[r²SCAN ΔSCF on r²SCAN+rVV10 geometries] pristine Si0.5Ge0.5(100) with buckled dimers in a p(2×2) arrangement, Cl atom (bonded to Mo) of intact adsorbed MoO2Cl2, coverage 0.82 per nm² (remark: not checked against measurements; one random arrangement of the alloy; at best metastable, as a reacted form is lower; less sure, as electrons probably drifted into a level that the hole pulls down): core-level Cl 2p3/2 binding-energy shift (relative to Cl bonded to Mo in gaseous MoO2Cl2) = -3.16 eV, final-state (screening) part of the Cl 2p3/2 shift (relative to Cl bonded to Mo in gaseous MoO2Cl2) = -2.40 eV